Within HSE06, interstitial H near the a-Al2O3/a-SiO2 interface (depth of 2.6 Å in amorphous Al2O3 from interface 1, 1 O neighbor(s) in charge state +1, 2 Al neighbor(s) in charge state -1) (remark: one site in one model; a metastable level; includes a wider rearrangement of the stack; the H stays a proton, with its electrons on the stack's own atoms; its depth differs with its charge; this method missed its lab check) is found to have a (0/-1) charge transition level above the VBM of amorphous Al2O3 of 2.39 eV, a trap depth below the conduction band of amorphous Al2O3, 0/-1 transition of 3.05 eV, a (0/-1) charge transition level above the VBM of amorphous SiO2 of 2.91 eV and a trap depth below the conduction band of amorphous SiO2, 0/-1 transition of 4.56 eV.